First-principles data

With r2SCAN, we obtain for a dilute Al dopant in hexagonal YMg₂Cu₉ [P6₃/mmc] (remark: it replaces Cu) an enthalpy of solution at saturation of 0.14 eV and a ΔV of 3.6 Å³ per solute atom.

Calculations on a dilute Zn solute in NiB [Cmcm] with r2SCAN (remark: it replaces Ni) yield an enthalpy of solution at saturation of 1.95 eV and a ΔV of 3.8 Å³ per solute atom.

Calculations on dilute B_Si in orthorhombic LaMnSi₂ [Cmcm] with r2SCAN yield an enthalpy of solution at saturation of 0.98 eV and a ΔV of -11.2 Å³ per solute atom.

With r2SCAN, we obtain for a dilute As dopant in orthorhombic YNi₂Si [Pnma] (remark: it replaces Si) an enthalpy of solution at saturation of 1.45 eV and a ΔV of 2.1 Å³ per solute atom.